Q: What does r²SCAN give for Mg3Ta2O8 [C2/c]?
A: The EFG tensor eigenvalue Vzz for Ta is -11.0 ×10²¹ V/m², the (Vxx − Vyy)/Vzz at the Ta site is 0.33, the absolute value of eQV_zz/h at the tantalum nucleus is 844 MHz and the highest-frequency Ta NQR line is 179 MHz.